{"compound": "Ge2As2O", "space_group": "Cmc2_1, no. 36", "method": "PBE+D3", "mean electron mass [electron masses]": 0.27}